DFT results

ZrNb7Ga24 [P4/mmm], (112) surface; r2SCAN; surface formation energy 1.55 J m-2
tetragonal YZr2Sn [P4/mmm, no. 123]; r2SCAN; average volume per atom 24.1 Å³ per atom
rhombohedral InSnTe [R-3m, no. 166]; r2SCAN+rVV10; B_0 27 GPa
hexagonal V12Al3C8 [P63/mcm, no. 193], dilute Si solute; PBEsol; solution energy of Si on the C site 2.61 eV; ΔH_sol(Si on C site) at saturation 3.90 eV; Si_C defect relaxation volume ΔV_rel 9.9 Å3
cubic Ti6Fe7Al16 [Fm-3m, no. 225]; r2SCAN; B_0 122 GPa
tetragonal BaScNi4P4 [P4/mmm, no. 123]; r2SCAN; average volume per atom 15.5 Å³ per atom
GeTe2 [I-42d], (101) surface; r2SCAN+rVV10; E_vac − E_CBM (semilocal DFT) 4.49 eV; semilocal IP 4.89 eV
cubic Y8CrNi8Bi7(210) surface [F-43m, no. 216]; r2SCAN; surface formation energy 1.23 J m-2
orthorhombic NaGe3Te4 [Cmmm, no. 65]; r2SCAN+rVV10; magnetic moment 0.00 μB per atom
orthorhombic YSF [Cmcm, no. 63]; HSE06; calculated min. direct gap 4.43 eV; calculated E_g (with SOC) 4.12 eV
monoclinic MgSnF4 [C2, no. 5]; r2SCAN+rVV10; average volume per atom 13.7 Å³ per atom
cubic V3Ni [Pm-3n, no. 223]; r2SCAN; D_calc 7.03 g/cm³; formation energy with respect to competing phases -41 meV/atom; cohesion energy 4.84 eV atom⁻¹; D(E_F) 0.96 per eV per atom
rhombohedral ZnInPSe [R3m, no. 160]; HSE06 with spin-orbit coupling where it matters, averaged at 300 K, over all directions; HSE06 mean hole effective mass m_h* 0.51 m_0
tetragonal MgAs2 [I4122, no. 98]; G0W0@r2SCAN; calculated E_g^G₀W₀ 1.72 eV
tetragonal ErAgSn2(211) surface [P4/mmm, no. 123]; r2SCAN+rVV10; surface formation energy 0.99 J m-2
monoclinic Lu2O3, interstitial Ga; the study of a defect (r2SCAN, against HSE06's band edges); defect formation energy (DFE) with E_F at the center of the band gap, under defect-favoring growth conditions 3.22 eV; interstitial E_f at E_F = E_g/2 (elemental chemical potential) 3.22 eV